[r²SCAN] ZrGeSiN4 (Imma, No. 74): theoretical bandgap = 0.83 eV